Simulation summary

According to transition-state theory on RPBE with r²SCAN+rVV10's prefactor, a Rh monomer at a close-packed step on Cu(100) (remark: the same calculation in r2SCAN+rVV10 missed its lab check on barriers; the adatom is metastable, as it's lower once it enters or rearranges the surface) has a hopping rate per path for step descent at 25 °C of 3.3e-11 s⁻¹, a hopping rate per path for step descent at 100 °C of 1.5e-06 s⁻¹, a hopping rate per path for step descent at 250 °C of 0.30 s⁻¹ and a hopping rate per path for step descent at 400 °C of 270 s⁻¹.